First-principles data

CdZnSe2 (P63mc) | r²SCAN | density ρ: 5.423 g/cm³ | mean NN distance: 2.506 Å | a: 4.154 Å | length of lattice vector c: 13.76 Å | mean Cd-site bond distance (CN = 4): 2.621 Å
sodium thallium indium bromide Na2TlInBr4 (P2/m) | r²SCAN | density ρ: 4.534 g/cm³ | mean NN distance: 3.083 Å | a: 7.567 Å | b-axis length: 4.370 Å | length of lattice vector c: 7.995 Å | lattice parameter β (conventional cell): 108.4 deg
AuPd (Pmmn) | r²SCAN | density ρ: 15.55 g/cm³ | mean NN distance: 2.773 Å | a: 2.858 Å | b-axis length: 4.019 Å | length of lattice vector c: 5.641 Å | mean Pd-site bond distance (CN = 11): 2.829 Å
Ti-Ir-Ga compound Ti2Ir3Ga (P4/mmm) | r²SCAN | density ρ: 14.01 g/cm³ | mean NN distance: 2.666 Å | a: 3.176 Å | length of lattice vector c: 8.724 Å | mean Ir-site bond distance (CN = 8): 2.675 Å
Al-Ga compound Al5Ga (Cmmm) | r²SCAN | density ρ: 3.535 g/cm³ | mean NN distance: 2.799 Å | a: 4.059 Å | b-axis length: 12.05 Å | length of lattice vector c: 3.931 Å | mean Ga-site bond distance (CN = 12): 2.837 Å
SnCdTe2 (P3m1) | r2SCAN+rVV10 | density ρ: 5.488 g/cm³ | mean NN distance: 2.837 Å | a: 4.483 Å | length of lattice vector c: 16.91 Å | mean Cd-site bond distance (CN = 4): 2.773 Å
strontium tin telluride SrSn5Te6 (C2/m) | GGA-PBEsol | density ρ: 6.228 g/cm³ | mean NN distance: 3.145 Å | a: 7.793 Å | b-axis length: 13.49 Å | length of lattice vector c: 7.784 Å | lattice parameter β (conventional cell): 109.5 deg
AlZr4InC2 (P-6m2) | r²SCAN | density ρ: 6.153 g/cm³ | mean NN distance: 2.502 Å | a: 3.341 Å | length of lattice vector c: 14.82 Å | mean Al-site bond distance (CN = 12): 3.199 Å
Sn3GeRuP4 (P1) | HSE | density ρ: 5.797 g/cm³ | mean NN distance: 2.436 Å | a: 5.306 Å | b-axis length: 6.011 Å | length of lattice vector c: 6.665 Å | mean bond length at the Ge site for 4-fold coordination: 2.452 Å
W (tungsten) (Pm-3n), (001)-plane biaxial strain: +1.5% | r²SCAN | density ρ: 18.50 g/cm³ | mean NN distance: 2.614 Å | minimum first-shell coordination distance d_min of W: 2.509 Å | largest W–ligand distance in the first coordination shell: 3.130 Å | strain along the (001) plane normal: -0.703 % [experiment: unstrained W (β (A15), Pm-3n): density = 19 g/cm³]
Ag-Pd-Ga compound AgPdGa (P-6m2) | GGA-PBEsol | density ρ: 10.17 g/cm³ | mean NN distance: 2.613 Å | a: 4.300 Å | length of lattice vector c: 2.896 Å | mean Ag-site bond distance (CN = 14): 2.877 Å
Zr-Ta-Sn compound ZrTaSn (P4/nmm) | r²SCAN | density ρ: 10.23 g/cm³ | mean NN distance: 2.889 Å | a: 4.010 Å | length of lattice vector c: 7.888 Å | mean Ta-site bond distance (CN = 8): 2.868 Å